bare Ru(0001) vs. a-HfO₂ (6.7 OH/nm²), initial uptake of tetrakis(dimethylamido)hafnium with no inhibitor, precursor partial pressure 10 Pa; transition-state theory on r2SCAN+rVV10 (no better than guessing on published processes) (remark: this method missed its lab check on sticking probabilities; first steps on ideal surfaces, not a film's selectivity; one patch of a glass that a learned potential made; this approach missed its lab check on selectivity; uptake on Ru(0001) may be too high); log10 of the uptake rate ratio of Ru(0001) to HfO₂ at 150 °C: 0.0; log10 of the uptake rate ratio of Ru(0001) to HfO₂ at 250 °C: 0.0; log10 of the uptake rate ratio of Ru(0001) to HfO₂ at 350 °C: 0.0